First-principles data

| Crystal | Space group | Theory | a-axis length [Å] | Lattice constant c [Å] |
|---|---|---|---|---|
| CaPt3PdB | P6/mmm, #191 | r2SCAN | 5.446 | 7.569 |